SrMg2O3 (Immm) by a learned potential, harmonic, on a structure that the potential relaxed and DFT didn't -> wavenumber of the lowest-lying q = 0 optical phonon computed with an ML potential (negative for an unstable mode) 120 cm⁻¹, ML-potential frequency of the top Gamma-point phonon excluding the LO shift 574 cm⁻¹, lowest cell-doubling zone-boundary phonon frequency (MLIP, imaginary modes shown as negative) 72 cm⁻¹, wavenumber of the largest imaginary mode from a machine-learned force field (written as negative, 0 if absent) 0 cm⁻¹, maximum phonon frequency (machine-learning potential) 711 cm⁻¹, average vibrational frequency calculated with a machine-learned force field 352 cm⁻¹